Simulation summary

## tetragonal Li4AgCl5 (space group I4/mmm, tetragonal)
DFT (PBEsol) results
bulk modulus: 38 GPa

## Pt2Bi3Sb (space group R-3), (0001) surface, 4.0 Å film
DFT (PBE) results
remark: doubtful
density of states within about 0.2 eV of the Fermi level: 0.344 states/eV per atom